DFT results

formula & system & functional & remark & formation energy of the final state from the neutral dangling bond and gas-phase H$_2$O [eV] \\
\hline
a Si dangling bond (backed by three Si) near the interface of SiO2 on Si(001) (model 3) & 0.8 Å into the Si from interface 2, total charge 0, reaction: Si• + H2O → Si-OH + H & r2SCAN & one path at one site in one model; the bonds that change differ from those named; the released atom ends up bonded, not free; an end point may not be fully relaxed; the path dips below its end; the products have a lower arrangement; not checked against measurements & -0.04 \\
SiO$_2$ on Si$_{0.75}$Ge$_{0.25}$(110) strained to the silicon lattice & Si dangling bond (backed by three Si, a centre of the Pb family) near the interface, 0.7 Å into the Si0.75Ge0.25 from interface 2, total charge 0, reaction: Si• + H2O → Si-OH + H & HSE06 & one path at one site in one model; the bonds that change differ from those named; the released atom ends up bonded, not free; the products have a lower arrangement; not checked against measurements & 0.70 \\